monoclinic InTaO4, biaxially strained by +1% in the (001) plane, cell otherwise fixed by r²SCAN → hole effective mass (harmonic mean over directions) 2.038 m_e, strain energy 2.824 meV per atom, mean biaxial stress (tension positive) 4.067 GPa
C16H8Se3 [P212121], keeping the C16H8S3 lattice by rVV10 → hole effective mass (harmonic mean over directions) 2.798 m_e
MgZn3S3Te [P3m1] by r²SCAN → hole effective mass (harmonic mean over directions) 0.331 m_e
Sn4AtI7 [Cm] by rVV10 → hole effective mass (harmonic mean over directions) 0.539 m_e
RhSi4O10 [P4/ncc] by LDA+U → hole effective mass (harmonic mean over directions) 3.568 m_e, highest spin moment of any atom 1.647 μB
K2Ga2IBr5 [P1] by r²SCAN → hole effective mass (harmonic mean over directions) 1.440 m_e, Voigt–Reuss–Hill shear modulus 4.08 GPa, Hill Young's modulus EH 10.98 GPa, νH 0.345, polycrystalline P-wave velocity 2.204 km s⁻¹
Pb2Mg5S4Se3 [R3m] by MS1 → hole effective mass (harmonic mean over directions) 1.994 m_e
Pb3HfTiMnO9 [P3m1] by mBJ → hole effective mass (harmonic mean over directions) 0.555 m_e, highest spin moment of any atom 2.521 μB
K2LaReN4 [I-4] by r²SCAN → hole effective mass (harmonic mean over directions) 2.474 m_e
C2H18CdN2O12S2 [P-1] by r2SCAN+D3(BJ) (remark: doubtful) → hole effective mass (harmonic mean over directions) 3.841 m_e
Zn7S3Se4 [Imm2], (001) in-plane biaxial strain of -1% by GGA-PBEsol → hole effective mass (harmonic mean over directions) 0.299 m_e, strain energy 1.245 meV per atom, mean biaxial stress (tension positive) -0.876 GPa
CuAgAl2S3Te [Cm] by MS2 (remark: doubtful) → hole effective mass (harmonic mean over directions) 0.649 m_e